Task: estimate the r2SCAN+rVV10 result for the reaction SiH3Cl(g) → SiH3* + Cl* (dissociative adsorption) at the two atoms of one dimer (bare Si and bare Si) on 2×1-reconstructed Si(001), otherwise H-terminated (2.36 nm² surface cell).
Answer: R(Si-Si) in the transition-state geometry, new bond 3.01 Å, d(Cl–Si) at the TS (bond formed) 2.34 Å, TS bond length of the Si–Cl bond that is cleaved 2.22 Å and minimum possible magnitude of the imaginary frequency at the saddle point 134 cm⁻¹